| Formula | Symmetry | System | Theory | Result |
|---|---|---|---|---|
| C8H4Cl2N2 | C2/c | at 1 GPa | LDA | calculated minimum direct energy gap 2.462 eV |
| Cu₂SiSe₃ | Cc | +4.5% biaxial strain in the (100) plane, other dimensions held | r²SCAN | E_onset (α = 10 μm⁻¹) 1.123 eV; R at 589 nm 29.19 %; optical constant n at 589 nm 2.919; imaginary refractive index (589 nm) 1.064; optical constant n at 193 nm 2.234; imaginary refractive index (193 nm) 1.851 |